Calculated properties

Compound & System & Theory & Remark & Result \\
\hline
sublimation Mn2(C4H14NSi2)4(s) → Mn2(C4H14NSi2)4(g) (C4H14NSi2 has SMILES C[SiH](C)[N-][SiH](C)C) & molecular crystal, sp. gr. P$\bar{1}$, Z(primitive) = 1 & r2SCAN+rVV10//rev-vdW-DF2 & the same calculation in rev-vdW-DF2 missed its lab check on differences between like compounds; the crystal's bond lengths may be wrong, to judge by measurements & static energy of sublimation ΔE$_{sub}$, phonons and molecular vibrations excluded 169.1 kJ mol⁻¹; Δ$_{sub}$H at 298 K (approximated by static Δ$_{sub}$E − 2RT) 164.1 kJ mol⁻¹ \\
H-covered 4H-SiC(0001) & reaction CH4(g) + H* → CH3* + H2(g) (exchange with a surface group; the two bonds swap partners) at a surface Si atom, 0.98 nm² cell & ωB97M-V//r2SCAN+rVV10 & not checked against measurements & activation barrier from the adsorbed state 3.59 eV; E$_{TS}$ − E(separated reactants) 3.48 eV; reverse barrier height with respect to the products in their adsorbed state 3.39 eV; overall activation energy, largest rise from any state to a later one, with desorption included 3.59 eV \\